## (010) Al2SSe2 surface in Imm2, film 11.3 angstroms in thickness
SCAN results
calculated minimum direct energy gap: 2.874 eV